DFT results

Task: estimate the r2SCAN+rVV10 result for Mo(110) on SnO2(110) (rutile structure) (remark: this method failed a lab check: a work of adhesion's change between two substrates).
Answer: interface separation energy 2.64 J m-2, work of adhesion (limited to the metal's work of cohesion) 2.64 J m-2 and equilibrium contact angle 102 deg

Q: What does r²SCAN give for AlLa on amorphous HfSiO4 (remark: a learned potential made the glass; this method failed a lab check: effective work function on HfO₂)?
A: The effective gate work function φm,eff is 3.66 eV.

Q: What does r2SCAN+rVV10 give for a Ti (0001)/rock salt-type MgO (110) stack?
A: The interfacial distance is 2.21 angstrom.

Q: What does r2SCAN+rVV10 give for monoclinic Pd5B2 (100) grown on TiO2 (100) (P42/mnm)?
A: The shortest interatomic distance across the interface is 1.35 angstrom and the interfacial dipole energy is -0.646 eV.